r2SCAN+U predicts that In2O4W in #164 has a formation energy of -1.59 eV/atom.
DFT (r2SCAN) predicts that hollandite Ir4KO8 in #87 has a shear modulus of 37.4 GPa, a Young's modulus of 104 GPa, a Poisson ratio of 0.38, a density of 9.80 g/cm³, a hydrostatic bulk modulus of 142 GPa and a universal anisotropy index of 14.
DFT (r2SCAN) gives AlCu5Ga2 in #139 a width of hyperbolic range of 0.00 eV and a mean interband ε2 from 800 to 2500 nm of 21.
DFT (r2SCAN) gives BiMn2Pt9 in #123 a volume of 15.9 Å³/atom.